{"compound": "La2CuO4", "space_group": "Cmce", "system": "Te substituting for Cu, 1 in 4", "method": "r²SCAN", "substitution energy [eV]": 3.00}
{"compound": "AgHg2InS4", "space_group": "Cm", "system": "Al substituting for Hg (site 1 of 2), 1 in 8", "method": "r²SCAN", "substitution energy [eV]": -1.62}
{"compound": "L12 Pd3Mn", "space_group": "Pm-3m, #221", "system": "(111) surface, 8.9 Å film", "method": "HSE06", "net moment [μB per atom]": 1.30}
{"compound": "trigonal AlIn5As6", "space_group": "P31m, #157", "system": "(10-10) surface, 19.1 Å film", "method": "PBEsol", "electron affinity [eV]": 4.31}
{"compound": "Zr2MoSi6", "space_group": "C222", "system": "(001) surface, 13.4 Å film", "method": "HSE06", "density of states within about 0.2 eV of the Fermi level [states/eV per atom]": 0.285}
{"compound": "tetragonal RhCaSiN", "space_group": "P4/nmm, #129", "system": "(100) surface, 5.8 Å film", "method": "r²SCAN", "density of states within about 0.2 eV of the Fermi level [states/eV per atom]": 0.305}
{"compound": "tetragonal SnAl4Pt3La2", "space_group": "P-4m2, #115", "system": "Ga-for-Sn substitution (GaSn), 1 in 4", "method": "r²SCAN", "density of states within about 0.4 eV of the Fermi level [states/eV per atom]": 0.567}
{"compound": "tetragonal SnAlAu2Ba", "space_group": "P4/nmm, #129", "system": "neutral Al vacancy (VAl), 30-atom cell, from the pure elements", "method": "PBEsol", "defect formation energy [eV]": 1.41}